- Fr2ScInCl6 (110) (space group Fm-3m), 7.7 Å film: DFT (PBEsol) electron affinity 2.79 eV
- CaPd4P2 (001) (space group P4_2/mnm), 7.4 Å film: rev-vdW-DF2 electronic DOS in a window of about ±0.2 eV centered on the Fermi energy 0.896 states/eV per atom